Simulation summary

1. YScInN₃ [I4mm], ε_biax = -3% in the (100) plane, all other strains zero: PBEsol elastic strain energy 33.67 meV per atom, half-trace of the in-plane stress tensor (compression negative) -15.06 GPa
2. Ba₂ZrTiO₆ [P4/mmm], -1% [110] uniaxial strain: PBE elastic strain energy 1.168 meV per atom, σ_uniaxial (tensile > 0) -2.466 GPa
3. Tl₃SbS₃ [R3m], +1.5% [11-20] uniaxial strain: SevenNet-0 (machine-learned potential) elastic strain energy 0.061 meV per atom, σ_uniaxial (tensile > 0) 0.056 GPa
4. HfZrSi₂O₈ [I-4m2], ε_biax = +2% in the (110) plane, all other strains zero: MACE-MPA-0 (machine-learned potential) elastic strain energy 13.32 meV per atom, half-trace of the in-plane stress tensor (compression negative) 9.189 GPa
5. Hg4Se3S [P-43m], +2.4% biaxial strain in the (001) plane: PBE+D3(BJ) elastic strain energy 2.969 meV per atom, half-trace of the in-plane stress tensor (compression negative) 0.704 GPa
6. Ta₄WTi₂C₇ [Cm], biaxially strained by -0.8% in the (001) plane: PET-OMAD-S (machine-learned potential) elastic strain energy 2.156 meV per atom, half-trace of the in-plane stress tensor (compression negative) -4.104 GPa
7. DyLaRu₆C₄ [P6/mmm], biaxially strained by +1.2% in the (11-20) plane: PBE (remark: doubtful) elastic strain energy 5.533 meV per atom
8. Bi4PO4I [C2/m], +0.75% biaxial strain in the (001) plane: SevenNet-l3i5 (machine-learned potential) elastic strain energy 0.757 meV per atom, half-trace of the in-plane stress tensor (compression negative) 0.787 GPa
9. TiSiO4 [Cmmm], +4.5% uniaxial strain along [001]: rigid-ion Morse (force field) elastic strain energy 18.06 meV per atom, σ_uniaxial (tensile > 0) 13.16 GPa
10. GeSiN₂O [Cc], biaxially strained by -1.5% in the (001) plane: PBE elastic strain energy 4.984 meV per atom, half-trace of the in-plane stress tensor (compression negative) -3.674 GPa
11. YSc2N3 [P-3m1], -0.8% biaxial strain in the (0001) plane: MACE-MPA-0+D3(BJ) (machine-learned potential) elastic strain energy 2.129 meV per atom, half-trace of the in-plane stress tensor (compression negative) -3.499 GPa
12. WPI, sheet, +3% biaxial strain in its plane: r²SCAN elastic strain energy 16.57 meV per atom, average in-plane stress (tensile positive) 2.692 N/m
13. TlTaO₄ [Cmc2₁], ε_biax = +1.6% in the (001) plane, all other strains zero: PBE elastic strain energy 5.925 meV per atom, half-trace of the in-plane stress tensor (compression negative) 4.343 GPa
14. W₂MoSi₆ [C222], ε_biax = +2.4% in the (100) plane, all other strains zero: MACE-MPA-0 (machine-learned potential) elastic strain energy 33.05 meV per atom, half-trace of the in-plane stress tensor (compression negative) 15.12 GPa
15. Na₂MgSe₂ [Ibam], +2.4% [001] uniaxial strain: PET-OMat-S (machine-learned potential) elastic strain energy 1.119 meV per atom, σ_uniaxial (tensile > 0) 0.574 GPa
16. ordered Hg₀.₅Zn₀.₅S [P3m1], biaxially strained by +2% in the (11-20) plane: PET-OMat-S (machine-learned potential) elastic strain energy 5.806 meV per atom, half-trace of the in-plane stress tensor (compression negative) 1.965 GPa